First-principles data

Crystal & Symmetry & Functional & Remark & Mean electron effective mass [m_e] \\
\hline
TiZrSnS$_{6}$ (titanium zirconium tin sulfide) & Cm & LDA & - & 0.77 \\
SrCaNBr & R$\bar{3}$m & WC & doubtful & 0.58 \\
Ga$_{2}$AlB$_{2}$N$_{5}$ & R3m & r2SCAN & - & 0.42 \\
ordered MgS0.25Se0.25Te0.5 & Cm & r2SCAN & - & 0.24 \\
Al$_{8}$P$_{4}$As$_{3}$Sb & P3m1 & PBEsol & doubtful: the gap is so narrow that the bands may be inverted & 0.38 \\
MgCdHg2S4 & I-42m & GLLB-SC & - & 0.16 \\
CsSrInBr$_{6}$ (cesium strontium indium bromide) & P312 & PBEsol+D3(BJ) & - & 0.72 \\
LiBa2AgP2 & P-6m2 & OFR2 & - & 0.45 \\
aluminum niobate & C2/c & rMGGAC & doubtful & 1.89 \\
Mo4SSe5Te2 & Pm & r2SCAN+rVV10 & doubtful & 0.60 \\
NaAu3TiS4 & P-43m & r2SCAN & - & 0.23 \\
Ag$_{2}$TlInI$_{4}$ (silver thallium indium iodide) & P2/m & PBEsol & doubtful & 0.27 \\
BaCd$_{2}$O$_{3}$ (barium cadmium oxide) & Immm & r2SCAN+rVV10 & - & 0.23 \\
Cd$_{2}$SbAsS$_{4}$Br$_{2}$ & Cm & r2SCAN & - & 0.53 \\
MgGaAlSe$_{2}$Te$_{2}$ & P1 & r2SCAN & doubtful & 0.45 \\
mercury(II) cyanamide & R$\bar{3}$m & LDA & - & 0.53 \\
Bi$_{2}$Sc$_{2}$STe$_{5}$ & R3m & LDA & - & 0.52 \\
Ca$_{2}$AgAlS$_{4}$ (calcium silver aluminum sulfide) & I$\bar{4}$2m & r2SCAN & - & 0.30 \\
InGa$_{3}$Sb$_{4}$ (indium gallium antimonide) & Cm & HSE06 & - & 0.03 \\
NaLiSc2Te4 & I-4 & PBEsol & - & 1.77 \\
half-Heusler TiPdGe & - & r2SCAN & - & 1.18 \\
SnPb$_{5}$S$_{2}$Te$_{4}$ & Cm & TASK & - & 0.26 \\
NaGaS$_{2}$ (sodium gallium sulfide) & I$\bar{4}$2d & r2SCAN & - & 0.31 \\
MgAl$_{2}$Se$_{4}$ (magnesium aluminum selenide) & P$\bar{4}$2m & r2SCAN & - & 0.23 \\
aluminum monoxycarbide & I$\bar{4}$2d & LDA & - & 0.37 \\
Rb$_{4}$HClBr$_{2}$ & P2/m & optB88-vdW & - & 1.36 \\
CdGeTeO$_{6}$ & P312 & AK13 & - & 0.37 \\
AgAl$_{3}$Sb$_{2}$Te$_{2}$ & P$\bar{4}$m2 & PBEsol & - & 0.10 \\
Pb$_{6}$CdSTe$_{6}$ & R3m & LDA & - & 0.14 \\
CdZn5Se3Te3 & P3m1 & r2SCAN & - & 0.12 \\
CsIrS2 & R-3m & mBJ & - & 0.49 \\
K$_{2}$H$_{6}$GeO$_{6}$ & R$\bar{3}$ & mBJ & - & 0.58 \\